- monoclinic Li5Fe7O12 (C2, No. 5): r²SCAN+U density 4.70 g/cc, energy relative to the most stable decomposition products 22 meV per atom
- orthorhombic Ti5Ge2Sb2 (Cmce, No. 64): DFT-r2SCAN density 6.43 g/cc, energy relative to the most stable decomposition products -3 meV per atom, cohesive energy 4.70 eV/atom, Fermi-level density of states 0.56 per eV per atom
- anti-Ruddlesden–Popper Ca4Bi2O: r²SCAN+rVV10 E_f -1.76 eV/atom
- monoclinic SrGa4O7 (111) surface (C2/c, No. 15): DFT-r2SCAN ionisation energy 5.89 eV